With r²SCAN, we obtain for a neutral Cd vacancy (site 1 of 2) in MgCd2Zn2Se5 (R3m) (40-atom cell, from the pure elements) a formation energy of 3.6 eV.

With GGA-PBEsol, we obtain for a neutral vacant Sr site (Va_Sr) (14-fold site) in tetragonal ordered Sr1.5Ca0.5Zn (P4/mmm, No. 123) (supercell size: 24 atoms, reference: pure elements) a formation energy of 2.1 eV.

With HSE06, we obtain for a neutral As vacancy in Cs2AgAs (Cmcm) (32-atom cell, from the pure elements) (remark: doubtful: it includes the strain energy of another functional's geometry) a formation energy of 3.3 eV.

Calculations on neutral interstitial H (H_i) in tetragonal BaMg2Ag4 (I4/mmm, No. 139) (supercell size: 28 atoms, reference: pure elements) with r2SCAN+D3(BJ) yield a formation energy of 0.2 eV.

Calculations on a neutral Bi interstitial (Bi_i) in rhombohedral Ge3Bi2S6 (R3m, No. 160) (supercell size: 33 atoms, reference: pure elements) with r2SCAN+SOC (remark: doubtful: it includes the strain energy of another functional's geometry) yield a formation energy of 0.8 eV.

With r²SCAN, we obtain for neutral antisite Sc on the Y sublattice (Sc_Y) (site 2 of 2) in monoclinic Y3Sc2InN6 (P2/m, No. 10) (supercell size: 24 atoms, reference: pure elements) a formation energy of -0.4 eV.

With HSE06, we obtain for a neutral vacant Y site (Va_Y) (site 2 of 3) in monoclinic Y5ZrSb6 (C2/m, No. 12) (supercell size: 36 atoms, reference: pure elements) (remark: doubtful: it includes the strain energy of another functional's geometry) a formation energy of 4.0 eV.

Calculations on a neutral vacant Nb site (Va_Nb) (next to 4 Mo and 4 Nb) in cubic ordered NbW0.5Mo0.5 (F-43m, No. 216) (supercell size: 32 atoms, reference: pure elements) with rMS-RPBEl (remark: doubtful: it includes the strain energy of another functional's geometry) yield a formation energy of 3.6 eV.

Calculations on a neutral C vacancy in MgB2C2 (Pnnm) (60-atom cell, from the pure elements) with MS1 (remark: doubtful: it includes the strain energy of another functional's geometry) yield a formation energy of 4.9 eV.

Calculations on a neutral N interstitial in Co3Ga2Al (P4/mmm) (24-atom cell, from the pure elements) with BEEF-vdW (remark: doubtful: it includes the strain energy of another functional's geometry) yield a formation energy of 2.8 eV.

With PET-OMAD-S (machine-learned potential), we obtain for a neutral vacant Hg site (Va_Hg) in tetragonal AgHg2GaSe4 (I-42m, No. 121) (supercell size: 32 atoms, reference: pure elements) a formation energy of 1.6 eV.

With GGA-PBEsol, we obtain for a neutral Na vacancy in NaFe2BiO6 (R3) (40-atom cell, from the pure elements) a formation energy of 3.6 eV.

Calculations on a neutral Ge vacancy (5-fold site) in Ca2PdCu4Ge3 (P-4m2) (30-atom cell, from the pure elements) with mBEEF (remark: doubtful: it includes the strain energy of another functional's geometry) yield a formation energy of 1.0 eV.

Calculations on a neutral vacant Ga site (Va_Ga) (next to 1 In and 3 Te) in a sheet of In2GaTeSe2 (supercell size: 36 atoms, reference: pure elements) with MACE-MPA-0 (machine-learned potential) yield a formation energy of 1.9 eV.

Calculations on neutral antisite Sn on the In sublattice (Sn_In) in monoclinic In2Ga2SnO8 (C2/m, No. 12) (supercell size: 39 atoms, reference: pure elements) with MACE-MPA-0 (machine-learned potential) (remark: doubtful: it relaxed to a cell whose proportions differ from the given one's by over 8%) yield a formation energy of -0.1 eV.

With r2SCAN+D3(BJ)-ATM+SOC, we obtain for a neutral vacant Hf site (Va_Hf) in trigonal Ba3ScHf2O9 (P-3m1, No. 164) (supercell size: 30 atoms, reference: pure elements) a formation energy of 19.2 eV.

With PET-OMat-S (machine-learned potential), we obtain for a neutral vacant Ba site (Va_Ba) (next to 6 As and 6 Au) in trigonal Ba3Au2Zn2As4 (P-3m1, No. 164) (supercell size: 33 atoms, reference: pure elements) a formation energy of 3.2 eV.

With r²SCAN, we obtain for a neutral Ir vacancy in Sc4IrNiCu2 (R-3m) (32-atom cell, from the pure elements) a formation energy of 3.0 eV.

With HSE06, we obtain for a neutral Mg vacancy (site 3 of 3) in Mg6VZnO8 (P4/mmm) (32-atom cell, from the pure elements) a formation energy of 3.0 eV.

With r2SCAN+D3(BJ)-ATM, we obtain for neutral antisite Se on the S sublattice (Se_S) (next to 6 Cd) in triclinic Cd7SnS2Se6 (P1, No. 1) (supercell size: 32 atoms, reference: pure elements) (remark: doubtful: it includes the strain energy of another functional's geometry) a formation energy of 0.2 eV.

Calculations on a neutral Co interstitial (Co_i) in tetragonal FeCoNi4S8 (I-4m2, No. 119) (supercell size: 28 atoms, reference: pure elements) with GGA-PBEsol yield a formation energy of 0.1 eV.

With r²SCAN, we obtain for a neutral vacant Hf site (Va_Hf) in hexagonal HfFePd6 (P63/mmc, No. 194) (supercell size: 32 atoms, reference: pure elements) a formation energy of 4.4 eV.

Calculations on a neutral vacant Ti site (Va_Ti) (6-fold site) in rhombohedral Ti3VTe6 (R-3, No. 148) (supercell size: 30 atoms, reference: pure elements) with r²SCAN yield a formation energy of 2.4 eV.

With rev-vdW-DF2, we obtain for neutral antisite Ni on the Si sublattice (Ni_Si) (next to 3 Si and 4 Ti) in monoclinic TiNiSi4 (C2/m, No. 12) (supercell size: 36 atoms, reference: pure elements) (remark: doubtful: it includes the strain energy of another functional's geometry) a formation energy of 0.5 eV.

With GGA-PBEsol, we obtain for a neutral vacant Si site (Va_Si) (6-fold site) in monoclinic Sc2Cu2Si3 (P21/m, No. 11) (supercell size: 28 atoms, reference: pure elements) a formation energy of 2.6 eV.

Calculations on a neutral Sr interstitial (Sr_i) in monoclinic Sr3Ga3Al2 (P21/m, No. 11) (supercell size: 32 atoms, reference: pure elements) with HSE06 (remark: doubtful: it includes the strain energy of another functional's geometry) yield a formation energy of 2.8 eV.

Calculations on a neutral vacant Al site (Va_Al) in tetragonal TaIrCoAl (P4mm, No. 99) (supercell size: 32 atoms, reference: pure elements) with vdW-DF-cx (remark: doubtful: it includes the strain energy of another functional's geometry) yield a formation energy of 3.8 eV.

Calculations on neutral antisite In on the Ir sublattice (In_Ir) in monoclinic IrInO4 (P2/c, No. 13) (supercell size: 24 atoms, reference: pure elements) with rev-vdW-DF2 (remark: doubtful: it includes the strain energy of another functional's geometry) yield a formation energy of -1.1 eV.

Calculations on a neutral vacant Si site (Va_Si) (site 4 of 4) in monoclinic Si2C3 (Cm, No. 8) (50-site supercell, μ_Si at the Si-rich limit) with rVV10 (remark: doubtful: it includes the strain energy of another functional's geometry) yield a formation energy of 4.7 eV.

Calculations on a neutral vacant Al site (Va_Al) (4-fold site) in orthorhombic Hf2TiRh2NiAl3 (Amm2, No. 38) (supercell size: 27 atoms, reference: pure elements) with r²SCAN yield a formation energy of 3.0 eV.

Calculations on a neutral Ga interstitial (Ga_i) in monoclinic Pt2GaSi (P21/m, No. 11) (supercell size: 32 atoms, reference: pure elements) with GGA-PBEsol yield a formation energy of 2.5 eV.

With r²SCAN, we obtain for neutral interstitial N (N_i) in hexagonal LaNi6Ge4 (P-6m2, No. 187) (supercell size: 33 atoms, reference: pure elements) a formation energy of 1.5 eV.